tetragonal LaInOSe2 (space group P4/nmm, tetragonal), (100) facet, film thickness 8.2 Å by r2SCAN+D4 => calculated minimum direct band gap 1.853 eV
tetragonal Ni8P (space group I4/mmm, tetragonal) by PET-OMat-S (machine-learned potential) => E_f -0.12 eV per atom
BaFeSi3, slab model of the (100) surface, ~8 Å thick, indexed on the ordered crystal's axes, outermost Fe replaced by Ni by r2SCAN => vacuum work function 3.16 eV
Zr6CO2, slab model of the (10-10) surface, ~15 Å thick, indexed on the ordered crystal's axes, outermost O replaced by S by PBEsol => vacuum work function 3.48 eV
tetragonal Zr2TaNb2VN2 (space group I4mm, tetragonal) by MS-PBEl (remark: doubtful: it includes the strain energy of another functional's geometry) => formation energy referenced to the P4mm phases of ZrTaNbN and ZrNbVN 12.21 meV atom⁻¹
tetragonal Mn2Co4Ga2C (space group I4/mmm, tetragonal), (101) facet, film thickness 16.8 Å by r2SCAN (remark: doubtful) => vacuum work function 4.36 eV
tetragonal Al2GeTe (space group I-42d, tetragonal), (110) facet, film thickness 6.3 Å by PBEsol => vacuum work function 4.93 eV
tetragonal HfZrTi2Cu4Si8 (space group I4mm, tetragonal) by PBEsol => E_f -0.55 eV per atom